Calculated properties

| Formula | Space group | System | Functional | WF [eV] |
|---|---|---|---|---|
| RuFe2Ni3 | P4/mmm | (110) face, slab thickness = 5.3 Å | GGA-PBEsol | 4.79 |
| RuRhAgAl | F-43m | (110) face, slab thickness = 6.6 Å | GGA-PBE | 4.76 |